Calculated properties

- Na5Mn2AlF12 in P21/c: a learned potential, harmonic, on a structure that the potential relaxed and DFT didn't lowest zone-center optical phonon frequency (MLIP, imaginary shown as negative) 50 cm-1, MLIP highest zone-center phonon frequency without the non-analytical correction 637 cm-1, lowest phonon frequency at cell-doubling wavevectors from a machine-learning potential (negative if imaginary) 48 cm-1, wavenumber of the largest imaginary mode from a machine-learned force field (written as negative, 0 if absent) 0 cm-1, MLIP maximum phonon frequency 657 cm-1, ⟨ω<sub>ph</sub>⟩ (ML potential) 261 cm-1
- BaSn in Cmcm, no. 63: a learned potential, harmonic, on a structure that the potential relaxed and DFT didn't lowest zone-center optical phonon frequency (MLIP, imaginary shown as negative) 58 cm-1, MLIP highest zone-center phonon frequency without the non-analytical correction 146 cm-1, lowest phonon frequency at cell-doubling wavevectors from a machine-learning potential (negative if imaginary) 29 cm-1, wavenumber of the largest imaginary mode from a machine-learned force field (written as negative, 0 if absent) 0 cm-1, MLIP maximum phonon frequency 146 cm-1, ⟨ω<sub>ph</sub>⟩ (ML potential) 86 cm-1
- Zr<sub>5</sub>Al<sub>3</sub>N in P6<sub>3</sub>/mcm, no. 193: a learned potential, harmonic, on a structure that the potential relaxed and DFT didn't lowest zone-center optical phonon frequency (MLIP, imaginary shown as negative) -4 cm-1, MLIP highest zone-center phonon frequency without the non-analytical correction 578 cm-1, lowest phonon frequency at cell-doubling wavevectors from a machine-learning potential (negative if imaginary) 30 cm-1, MLIP maximum phonon frequency 580 cm-1
- KBa<sub>7</sub>Fe<sub>2</sub>Ti<sub>3</sub>Nb<sub>3</sub>O<sub>24</sub> in R3m, no. 160: a learned potential, harmonic, on a structure that the potential relaxed and DFT didn't lowest zone-center optical phonon frequency (MLIP, imaginary shown as negative) -54 cm-1, MLIP highest zone-center phonon frequency without the non-analytical correction 828 cm-1, lowest phonon frequency at cell-doubling wavevectors from a machine-learning potential (negative if imaginary) -56 cm-1, wavenumber of the largest imaginary mode from a machine-learned force field (written as negative, 0 if absent) -56 cm-1, MLIP maximum phonon frequency 835 cm-1
- YRe<sub>2</sub>SiC in Cmcm, no. 63: a learned potential, harmonic, on a structure that the potential relaxed and DFT didn't lowest zone-center optical phonon frequency (MLIP, imaginary shown as negative) -31 cm-1, MLIP highest zone-center phonon frequency without the non-analytical correction 865 cm-1, lowest phonon frequency at cell-doubling wavevectors from a machine-learning potential (negative if imaginary) -113 cm-1, wavenumber of the largest imaginary mode from a machine-learned force field (written as negative, 0 if absent) -113 cm-1, MLIP maximum phonon frequency 865 cm-1
- BaPd<sub>2</sub>P<sub>4</sub> in I4/mmm, no. 139, element: Ba: a learned potential, harmonic, on a structure that the potential relaxed and DFT didn't lowest zone-center optical phonon frequency (MLIP, imaginary shown as negative) 77 cm-1, MLIP highest zone-center phonon frequency without the non-analytical correction 493 cm-1, lowest phonon frequency at cell-doubling wavevectors from a machine-learning potential (negative if imaginary) 55 cm-1, wavenumber of the largest imaginary mode from a machine-learned force field (written as negative, 0 if absent) 0 cm-1, MLIP maximum phonon frequency 500 cm-1, ⟨ω<sub>ph</sub>⟩ (ML potential) 219 cm-1